Simulation summary

We ran r²SCAN on the Rh₃CuZn₂ (0 1 0) surface [#65] (6.3 Å thick layer) and found that its mean NN distance is 2.537 Å, its geometric slab thickness excluding atomic radii is 4.369 Å and its minimum distance between any two atoms is 2.494 Å.